At the rev-vdW-DF2 level, cyclo[CH(SiH₂)CHCHCHCH]* → Cp(ads) + SiH₂* on the Si-terminated (101̄2) surface of NbSi₂ (remark: this method missed its lab check) shows an activation energy from the adsorbed reactant of 0.91 eV.

According to RPBE//rev-vdW-DF2, SiI₂N(C(CH₃)(NCH(CH₃)₂))(CH(CH₃)₂)* → iPr-amd* + SiI₂* on the Ni-terminated δ-Ni₂Si(100) surface (axes b < a < c) (iPr-amd: N,N'-diisopropylacetamidinate) has an activation energy from the adsorbed reactant of 0.43 eV.

According to optB88-vdW//rev-vdW-DF2, the reaction Ti(N(CH3)2)2(NH2)* → Ti(HN(CH3)2)(N(CH3)2)(NH)* on N/Ti-terminated TiN(100) (remark: the same calculation in rev-vdW-DF2 missed its lab check) has an activation energy from the adsorbed reactant of 1.49 eV.

At the optB88-vdW//rev-vdW-DF2 level, SiHI₂(a) → SiI₂(a) + H(a) on the (110) face of CsCl-prototype RuSi terminated by both Ru and Si (remark: the same calculation in rev-vdW-DF2 missed its lab check) shows an activation energy from the adsorbed reactant of 0.80 eV.

At the RPBE//rev-vdW-DF2 level, the reaction Rh(EtCp)(chd)* → Rh(chd)* + (EtCp)* on Rh(111) (chd: 1,3-cyclohexadiene) (remark: the path may rise further; only an estimate, as no saddle converged; the reactant is unbound in this method, so this means little) shows an activation energy from the adsorbed reactant of 0.64 eV.

According to rev-vdW-DF2, splitting of chemisorbed TiHF₃ into adsorbed TiF₃ and a hydrogen adatom on Al-terminated Al₃Ti(110) (remark: this method missed its lab check) has an activation energy from the adsorbed reactant of 0.87 eV.

At the r2SCAN+rVV10//rev-vdW-DF2 level, the reaction Al(C2H5)(acac)* → Al(acac)* + C2H5* on Al/Ir-terminated IrAl(110) (acac: acetylacetonate) (remark: the same calculation in rev-vdW-DF2 missed its lab check) shows an activation energy from the adsorbed reactant of 0.83 eV.

At the optB88-vdW//rev-vdW-DF2 level, the reaction W(N(CH3)2)2* → W(CH3NCH2)(N(CH3)2)* + H* on Si-terminated tetragonal WSi2(112) (remark: the same calculation in rev-vdW-DF2 missed its lab check) shows an activation energy from the adsorbed reactant of 0.87 eV.

According to optB88-vdW//rev-vdW-DF2, the reaction NHNH* → NHN* + H* on Ir(111) (remark: the same calculation in rev-vdW-DF2 missed its lab check) has an activation energy from the adsorbed reactant of 0.88 eV and a transition-state energy referenced to the vapour-phase reactant of -1.18 eV.

At the optB88-vdW//rev-vdW-DF2 level, the reaction SiF4* → SiF3* + F* on Si-terminated C49-TiSi2(021) (axes a < c < b) (remark: the same calculation in rev-vdW-DF2 missed its lab check; DFT didn't follow the whole path) shows an activation energy from the adsorbed reactant of 0.44 eV and a transition-state energy referenced to the vapour-phase reactant of 0.17 eV.

According to optB88-vdW//rev-vdW-DF2, BH₂N(C(CH₃)(NCH₃))(CH₃)* → Me-amd* + BH₂* on the Cu(111) surface (Me-amd: N,N'-dimethylacetamidinate) (remark: the same calculation in rev-vdW-DF2 missed its lab check) has an activation energy from the adsorbed reactant of 1.11 eV and a transition-state energy referenced to the vapour-phase reactant of -0.09 eV.

At the RPBE//rev-vdW-DF2 level, the surface reaction CH₃C(O)O_ads → CH₂C(O)O_ads + H_ads on single-crystal Ru(101̄1) shows an activation energy from the adsorbed reactant of 1.24 eV.

According to RPBE//rev-vdW-DF2, the reaction MoCl* → Mo* + Cl* on Mo(110) precovered with 6.2 I per nm² (1.12 nm² cell) (remark: the barrier may be too high, as the path starts above the reactants' lowest state) has an activation energy from the adsorbed reactant of 0.81 eV, a reverse activation energy relative to the separately adsorbed products of 0.92 eV and a change in apparent activation energy relative to the clean surface, both measured from the gas phase of 1.45 eV.

At the optB88-vdW//rev-vdW-DF2 level, the reaction NH* → H* + N* on Si-terminated hexagonal MoSi2(10-11) (remark: the same calculation in rev-vdW-DF2 missed its lab check) shows an activation energy from the adsorbed reactant of 1.42 eV.

According to optB88-vdW//rev-vdW-DF2, the reaction CH2N* → CH2* + N* on Si-terminated PtSi(011) (axes b < a < c) (remark: the same calculation in rev-vdW-DF2 missed its lab check; the surface itself rearranges; a much lower path may exist) has an activation energy from the adsorbed reactant of 2.19 eV.

At the RPBE//rev-vdW-DF2 level, Al(CH₂CHCH₂)(C₂H₅)₂(ads) → Al(C₂H₅)₂(ads) + CH₂CHCH₂(ads) on mixed-terminated (Al/Rh) RhAl(110) shows an activation energy from the adsorbed reactant of 0.27 eV and a transition-state energy referenced to the vapour-phase reactant of -0.30 eV.

According to rev-vdW-DF2, I transfer from Al(CH₃CH(CH₂)CH₃)2I* to the Al/Sc-terminated Al₃Sc(111) surface to give Al(CH₃CH(CH₂)CH₃)2* and I* (remark: this method missed its lab check; an adsorbate has partly split) has an activation energy from the adsorbed reactant of 0.02 eV.

At the RPBE//rev-vdW-DF2 level, the reaction CH3NH* → CH3N* + H* on Al-terminated Al3Ta(110) shows an activation energy from the adsorbed reactant of 1.44 eV.

According to RPBE//rev-vdW-DF2, AlH(N(CH₃)₂)* → Al(N(CH₃)₂)* + H* on the Al/Ni-terminated NiAl(110) surface (remark: the top lies below the separated reactants or products) has an activation energy from the adsorbed reactant of -0.04 eV.

At the optB88-vdW//rev-vdW-DF2 level, the reaction Ni(dmap)2* → Ni(CH3N(CH2)CH2CH(CH3)O)(dmap)* + H* on Ni(111) (dmap: 1-dimethylamino-2-propoxide) (remark: the same calculation in rev-vdW-DF2 missed its lab check) shows an activation energy from the adsorbed reactant of 0.92 eV and a transition-state energy referenced to the vapour-phase reactant of -1.61 eV.

According to RPBE//rev-vdW-DF2, the reaction Co(CH3CH(CH3)NCHCNCH(CH3)CH3)(iPr-dad)* → Co(iPr-dad)* + CH3CH(CH3)NCHCNCH(CH3)CH3* on Si-terminated CoSi2(111) (iPr-dad: 1,4-diisopropyl-1,4-diazabutadiene) (remark: close to its periodic image, so may depend on the cell's size; the barrier may be too low, as DFT didn't follow the whole path; the barrier may be far too high, as the path may not begin at the reactant's lowest pose; DFT didn't follow the whole path) has an activation energy from the adsorbed reactant of 0.86 eV.

According to r2SCAN+rVV10//rev-vdW-DF2, the reaction HN(CH3)2* → N(CH3)2* + H* on Ni/Si-terminated NiSi(111) (remark: the same calculation in rev-vdW-DF2 missed its lab check) has an activation energy from the adsorbed reactant of 0.89 eV and a transition-state energy referenced to the vapour-phase reactant of -0.88 eV.

At the r2SCAN+rVV10//rev-vdW-DF2 level, the reaction Al(CH2CHCH2)(N(CH3)2)* → Al(N(CH3)2)* + CH2CHCH2* on Al/Co-terminated CoAl(110) (remark: the same calculation in rev-vdW-DF2 missed its lab check; the slab's lower magnetic state isn't used) shows an activation energy from the adsorbed reactant of 0.14 eV.

According to r2SCAN+rVV10//rev-vdW-DF2, splitting of chemisorbed CO₂ into adsorbed CO and an oxygen adatom on Si-terminated NiSi₂(111) (remark: the same calculation in rev-vdW-DF2 missed its lab check; the top lies below the separated reactants or products) has an activation energy from the adsorbed reactant of 0.74 eV and a transition-state energy referenced to the vapour-phase reactant of 0.38 eV.